DFT results

With DFT (r2SCAN), we obtain for Ag₂RuCO₂F₆(001) (P1̄, triclinic) an ionization potential (IP) of 6.2 eV.
With DFT (r2SCAN), we obtain for CaBe₄CN₂(102) (P4/mmm, tetragonal) an ionization potential (IP) of 3.7 eV.
With DFT (r2SCAN), we obtain for the (001) surface of Cs3LiGe4 (Pnma) an ionization potential (IP) of 1.8 eV.
Calculations on the (001) surface of LiFeCr4S8 (P-1) with DFT (r2SCAN) yield an ionization potential (IP) of 4.5 eV.
Calculations on Ba₄ZrIr₂O₁₂(0001) (R3̄m, rhombohedral) with DFT (r2SCAN) yield an ionization potential (IP) of 4.2 eV.
With r2SCAN+U, we obtain for Fe₂O(O₂)₂(110) (I422, tetragonal) an ionization potential (IP) of 6.6 eV.
With DFT (r2SCAN), we obtain for hexagonal cesium magnesium trichloride(101̄0) (P6₃/mmc, hexagonal) an ionization potential (IP) of 6.5 eV.
Calculations on the (0001) surface of Ir2Si3Te3 (R-3) with r2SCAN+D4 yield an ionization potential (IP) of 5.0 eV.
With r2SCAN+rVV10, we obtain for the (010) surface of KV3Te3 (P-1) an ionization potential (IP) of 4.1 eV.
With r2SCAN+rVV10, we obtain for BiGeTe₃(0001) (P3̄1c, trigonal) an ionization potential (IP) of 5.2 eV.
Calculations on Cs₂BaTiSe₅(101) (P2₁2₁2₁, orthorhombic) with r2SCAN+rVV10 yield an ionization potential (IP) of 2.9 eV.
Calculations on SrAs₂O₆(101̄1) (P3̄1m, trigonal) with r2SCAN+rVV10 yield an ionization potential (IP) of 7.2 eV.